Calculated properties

With ωB97M-V//ωB97X-D3(BJ), we obtain for gaseous AlMe2(NC4H8) (name: dimethyl(pyrrolidino)aluminium) (remark: the ion is at best metastable) an rms radius of the anion orbital holding the extra electron after geometry relaxation of 2.8 Å.